Simulation summary

Crystal & Symmetry & System & Method & Remark & Result \\
\hline
Cd2Hg2S3Se & P3m1 & +2% equibiaxial strain in (10-10), other strain components zero & GGA-PBE & - & energy difference ΔE with respect to the unstrained lattice 7.069 meV/atom; average in-plane stress (tensile positive) 1.994 GPa \\
AlAs4B3 & P-43m & -4.5% equibiaxial strain in (001), other strain components zero & LDA & doubtful: it includes the strain energy of another functional's geometry & energy difference ΔE with respect to the unstrained lattice 54.93 meV/atom \\